First-principles data

## zinc blende magnesium selenide, antimony atom occupying a magnesium lattice site (Sb(Mg)), on 1 of 27 sublattice sites
PET-OMat-S (machine-learned potential) results
energy of substitution: 3.61 eV

## Zr₂AgSe₄ [I4₁/amd], gold atom occupying a silver lattice site (Au(Ag)), on 1 of 4 sublattice sites
vdW-DF-C09 results
remark: doubtful: it includes the strain energy of another functional's geometry
energy of substitution: 0.65 eV

## ZnTe (zinc telluride) [Pmmn], indium atom occupying a zinc lattice site (In(Zn)) (site 1 of 2), on 1 of 12 sublattice sites
r2SCAN meta-GGA results
remark: doubtful: it includes the strain energy of another functional's geometry
energy of substitution: 1.14 eV

## Pt₁₂PdIn₃ [P4/mmm], magnesium atom occupying an indium lattice site (Mg(In)) (site 1 of 2), on 1 of 6 sublattice sites
SCAN+rVV10 results
remark: doubtful: it includes the strain energy of another functional's geometry
energy of substitution: -1.18 eV

## Ge₅Si [P2₁], aluminum atom occupying a germanium lattice site (Al(Ge)) (site 2 of 5), on 1 of 20 sublattice sites
vdW-DF results
remark: doubtful: it includes the strain energy of another functional's geometry
energy of substitution: -0.10 eV

## Cu2GeS3 [Fdd2], P substituting for S (site 1 of 3), 1 in 12
AM05 results
remark: doubtful: it includes the strain energy of another functional's geometry
energy of substitution: 0.91 eV

## Ti₃Ta₄NbC₄ [P3m1], tungsten atom occupying a niobium lattice site (W(Nb)), on 1 of 4 sublattice sites
HSE06 hybrid DFT results
remark: doubtful: it includes the strain energy of another functional's geometry
energy of substitution: 0.63 eV

## Zn₂MnPN₄ [Fmm2], aluminum atom occupying a zinc lattice site (Al(Zn)), on 1 of 8 sublattice sites
SOGGA results
remark: doubtful: it includes the strain energy of another functional's geometry
energy of substitution: -2.41 eV